First-principles data

When a 2D slab of SnGeBi₄S₈ is calculated with PBE+D3(BJ) (remark: doubtful), the vacuum work function is 6.08 eV.
When a 2D slab of MoNbS₄ is calculated with r²SCAN, the vacuum work function is 6.19 eV.
We ran GGA-PBEsol on a 2D slab of V₃Se₄S₂ (in the unit cell of Sn₃Se₄S₂) and found that its vacuum work function is 5.59 eV.
When a sheet of VSe2 is calculated with r²SCAN (remark: doubtful), the vacuum work function is 5.34 eV.
We ran GGA-PBEsol on a 2D slab of NbBiSe₄ (uniaxial strain ε_yy = -0.75%, y in-plane and ⊥ shortest lattice vector) and found that its vacuum work function is 5.53 eV.
When a 2D slab of ReWTe₄ is calculated with GGA-PBEsol, the vacuum work function is 4.39 eV.
We ran GGA-PBEsol on a sheet of NbSe2 and found that its vacuum work function is 5.58 eV.
When a 2D slab of titanium ditelluride (TiTe₂) is calculated with r²SCAN (remark: doubtful), the vacuum work function is 4.99 eV.